First-principles data

r2SCAN meta-GGA gives Sr2ZnCuO4 (space group Amm2) a ΔHf of -2.0 eV/atom. DFT (PBEsol) predicts that Cu₂YBaGe₂ (space group P3̄m1, No. 164) has a second-order elastic constant C33 of 93.43 GPa, a second-order elastic constant C44 of 33.33 GPa, a direction-averaged ωp of 3.155 eV, an ab-plane unscreened plasma frequency of 3.382 eV, a c-axis Drude plasma frequency of 2.642 eV and a product of resistivity and electron mean free path, averaged over directions of 23.93 10⁻¹⁶ Ω m². DFT (PBEsol) predicts that TlPbRbBr₆ (space group P312, No. 149) ((112̄0)-plane biaxial strain: -0.75%) has a mean clamped-ion dielectric constant of 3.730 and a long-wavelength refractive index n∞ averaged over polarisation directions of 1.931. In experiments on CaCuO2 (P4/mmm), the band gap is 1.5 eV. optB86b-vdW gives CaCuO2 (space group P4/mmm) a theoretical Eg of 0.0 eV. DFT (PBEsol) predicts that Mg2SnPb3As4 (space group Pm) has a Sn–neighbour distance averaged over the 3 closest atoms of 2.751 Å and a Pb–neighbour distance averaged over the 3 closest atoms of 2.844 Å. DFT-LDA gives Zn₂LaBaSi₂ (space group P3̄m1, No. 164) ((0001)-plane biaxial strain: -2%) an electronic density of states near the Fermi level (within about 0.2 eV) of 0.626 states/eV per atom. DFT (PBEsol) gives RhZrSb (space group F4̄3m, No. 216) a V/N of 20 Å³/atom. r2SCAN meta-GGA gives AlGaBa₂ (space group R3m, No. 160) ((0001)-plane biaxial strain: +3%) a frequency of the lowest Γ-point optical mode (negative values denote imaginary frequencies) of 52.35 1/cm. HSEsol predicts that Nb6AlSn (space group Pm-3) has a theoretical Eg of 0.0 eV. MS0 predicts that YScZn6 (space group P4/mmm) has a V/N of 16 Å³/atom. DFT (PBEsol) predicts that GaIn (space group P2₁/m, No. 11) has an electronic density of states near the Fermi level (within about 0.2 eV) of 0.420 states/eV per atom, a Fermi velocity averaged over the Fermi surface of 11.38 10⁵ m/s, a direction-averaged ωp of 10.43 eV and a product of resistivity and electron mean free path, averaged over directions of 6.784 10⁻¹⁶ Ω m². PET-OMAD-S (machine-learned potential) predicts that Sr₂LiNTe (space group P4/mmm, No. 123) has a ΔHf of -1.1 eV/atom. r2SCAN meta-GGA predicts that AuK₂BrCl₃ (space group Amm2, No. 38) has a V/N of 31 Å³/atom. r2SCAN meta-GGA gives Mo₃Nb₂ (space group R3̄m, No. 166) an electronic density of states near the Fermi level (within about 0.2 eV) of 0.533 states/eV per atom. PET-OMat-S (machine-learned potential) gives Ru₆Zr₂HfSc₃ (space group Immm, No. 71) a VRH shear modulus G of 74.84 GPa, a VRH Young's modulus of 195.1 GPa, a highest Gamma-point phonon wavenumber of the calculated cell of 278.9 1/cm, a formation energy referenced to the Fm3̄m phases of ScZrRu₂ and ScHfRu₂ of 0.006 meV per atom, a νH of 0.303 and a polycrystalline longitudinal elastic wave velocity vl of 5.417 km s⁻¹. HISS+SOC gives Zn₂Hg₃S₅ (space group R3m, No. 160) (cell parameters taken from Hg₃Zn₂Se₅) a theoretical min. direct gap of 1.135 eV. HSE06 hybrid DFT predicts that NiFeP (space group P6̄2m, No. 189) (shear strain of +1.8% between the [112̄0] and [0001] directions) has an electronic density of states near the Fermi level (within about 0.2 eV) of 0.208 states/eV per atom, a spin polarisation near the Fermi level of 40.98 % and a highest spin moment of any atom of 3.212 μ_B. r2SCAN meta-GGA predicts that NbTaHf (space group I4mm, No. 107) has an in-plane ρ0 × λ (⊥ c) of 5.918 10⁻¹⁶ Ω m² and a bulk resistivity × MFP, c direction of 10.38 10⁻¹⁶ Ω m². DFT (PBEsol) gives Rh₂Nb (space group Fd3̄m, No. 227) (remark: without LO-TO splitting) a highest phonon wavenumber at q = 0 (without LO–TO splitting) of 356 1/cm. DFT (PBEsol) predicts that FeNi5 (space group Cmmm) has a magnetization M of 1.0 Bohr magnetons per atom. TM gives AlGa₃AsSb₂P (space group Pm, No. 6) (remark: doubtful: the cell isn't fully relaxed) a V/N of 25 Å³/atom. r2SCAN meta-GGA gives HfSn2 (space group Cmcm) (-1.5% biaxial strain in the (001) plane) a longest Sn–neighbour distance in the first coordination sphere of 3.556 Å and a strain perpendicular to the (001) plane of 1.447 %. PET-MAD-S 1.6 (machine-learned potential) gives cubic SrF2 (space group Fm-3m) (+4.5% shear strain between [001] and [110]) a strain energy of 3.516 meV per atom and a tangential stress of 1.502 GPa. PET-MAD-S 1.6 (machine-learned potential) predicts that WTa₅ (space group C2/m, No. 12) has a ΔHf of 0.0 eV/atom.